{"compound": "In(OH)₂(H₂O)-AsH₂ cluster model of InAs at the first transition state of indium–arsenic bond scission by OH⁻ in water", "system": "1 further explicit water, etchant at 1 mol/L, hydrolysis; at this point: In-As breaks", "method": "ωB97M-V/SMD//B3LYP-D4", "In-As Wiberg bond order (bond to the leaving group)": 0.18, "intrinsic atomic orbital charge on the central In [e]": 1.50, "intrinsic atomic orbital charge on the leaving As [e]": -0.62}
{"compound": "second TS in the H₃O⁺-mediated acidic hydrolysis of the In-As linkage of In(OH)₂(H₂O)-AsH₂, an InAs cluster, in water", "system": "4 further explicit waters, etchant at 1 mol/L, hydrolysis; at this point: In-As breaks", "method": "ωB97M-V/SMD//B3LYP-D4", "In-As Wiberg bond order (bond to the leaving group)": 0.23, "intrinsic atomic orbital charge on the central In [e]": 1.52, "intrinsic atomic orbital charge on the leaving As [e]": 0.19}